Within DFT (r2SCAN), Mg2BeSe3 in Cc, no. 9 is found to have a lowest zone-center optical phonon frequency (negative if imaginary) of 68.59 cm-1.

Within DFT (r2SCAN), cubic Cs2HfBr6 (started as I4/m) is found to have a relative energy vs. the Fm-3m polymorph of -0.01 meV/atom.

Within PET-MAD-S 1.6 (machine-learned potential), ordered Sn0.5Ge0.5S2 in P2_1, no. 4 is found to have a bulk modulus B_0 of 18 GPa.

Within AM05, In3AlP3Sb in R3m, no. 160 is found to have a mean atomic volume of 26.6 Å³/atom.